First-principles data

Crystal  Space group  Case  Theory  Remark  Result
CdPb<sub>2</sub>S<sub>4</sub>Sn  P4mm  biaxially strained by +1% in the (001) plane  r²SCAN  -  perpendicular strain ε<sub>⊥</sub> along the (001) normal -0.444 %
GeMnO<sub>3</sub>  R32  -  r2SCAN+rVV10  not the ground state  net spin moment 1.00 Bohr magnetons per atom
K2BiRuO6  Fm-3m  on the lattice of K2NbRuO6  MACE-MPA-0 (machine-learned potential)  -  longitudinal sound velocity v<sub>l</sub> (polycrystalline) 6.615 km/s; speed of sound (shear waves, polycrystal) 3.352 km/s; θ<sub>D</sub> from elastic constants 478.2 K
ClEu<sub>2</sub>H<sub>3</sub>  P-3m1  -  HSE  -  maximum local spin moment 6.813 μ_B